DFT results

Within r2SCAN+D3(BJ), HgPtCl6 (space group C2/m) (-3% uniaxial strain along [001]) is found to have a calculated energy gap of 1.56 eV.

rock-salt CaO (space group Fm-3m, no. 225) (biaxially strained by -1.6% in the (111) plane) was studied in hybrid DFT (HSE06), where its calculated energy gap equals 5.22 eV. Experiment gives unstrained CaO (Fm-3m) a band gap of 6.9 eV (direct, from optical data).

In2S (space group Cmcm, no. 63) was studied in r2SCAN+SOC, where its calculated energy gap equals 0.00 eV.

Within hybrid DFT (HSE06), Ni2CuSn (space group I4/mmm, no. 139) (biaxially strained by -2% in the (001) plane) (remark: doubtful: it relaxed to a cell whose proportions differ from the given one's by over 8%) is found to have a calculated energy gap of 0.00 eV.

Ca2P (space group R-3m, no. 166) was studied in rVV10, where its calculated energy gap equals 0.00 eV.

RbLiWO4 (space group I-4, no. 82) (-2.4% [001] uniaxial strain) was studied in r2SCAN0, where its calculated energy gap equals 7.66 eV.

Within mBEEF, LuAl3O6 (space group R3, no. 146) is found to have a calculated energy gap of 6.14 eV.

MnFe7 (space group Fm-3m, no. 225) was studied in DFT-PBEsol (remark: doubtful), where its calculated energy gap equals 0.00 eV.